Calculated properties

With r²SCAN on r²SCAN+rVV10 geometries, we obtain for a C atom (in C2H6Ga; bonded to 3 H and Ga; one of 2 alike) of reacted GaMe3 (split into C2H6ClGa (with Cl from the slab, with no bond to the surface) and CH3 (on Si)) on chlorine-passivated Si(100)-2×1 surface with a single Cl on every dimer atom (coverage 0.85 per nm²) (remark: other products may be lower) an initial-state Bader charge of C (no core hole) of -0.38 e, a QTAIM charge of C in the presence of the core hole, including the hole's charge of -1.23 e and a change in adsorbate Bader electron population from the ground state to the core-hole state (overestimates electron transfer) of 0.18.
Calculations on an isolated slab with 6 metal-atom layers built from bulk non-polar Pbcn Hf0.5Zr0.5O2 in the (010) orientation (indexed on a 4.9 × 5.7 × 5.2 Å cell, Hf and Zr in alternate planes, bare) with r²SCAN+rVV10 (remark: not checked against measurements; the k-mesh can miss a band edge) yield an electron affinity Eea of the termination with the higher vacuum energy, using the bulk conduction band edge of 2.83 eV and an electron affinity (EA) based on the bulk conduction band edge, on the side where the vacuum level is lower of 2.51 eV.
With HSE06 hybrid DFT, we obtain for ScCuSi [P-62m] (r2SCAN structure) a product of bulk resistivity and electron mean free path for current along a, with constant mean free path of 70.7 ×10⁻¹⁶ Ω m², a resistivity–mean free path product for transport along c, constant-λ approximation of 29.7 ×10⁻¹⁶ Ω m² and a resistivity × mean free path (constant MFP, based on direction-averaged conductivity) of 48.4 ×10⁻¹⁶ Ω m².
Calculations on Al-terminated L12 Al3Sc(100) under a thin melt-quenched Al2O3 layer (layer of 49 atoms per nm², mean of 2 samples, 134 Å² surface cell) with r²SCAN + Boltzmann transport (remark: this method missed its lab check on pure metals; a learned potential made the layer) yield a fraction of drift momentum lost in surface scattering, 1 - p (0 if specular) of 0.794 and a surface-scattering contribution to the resistivity–thickness product per surface, thick-film limit of 21.28 μΩ cm nm.